monoclinic zirconium oxide in P21/c, V_O-V_Zr, charge -2, on the O site with 3 Zr at 2.05 to 2.16 Å, atom: Zr with 6 O at 1.93 to 2.27 Å, 2.3 Å from the defect
functional: r²SCAN
ground-state q_Bader(Zr): 2.60 e
shift in the QTAIM atomic charge of Zr from its value in the defect-free crystal: -0.06 e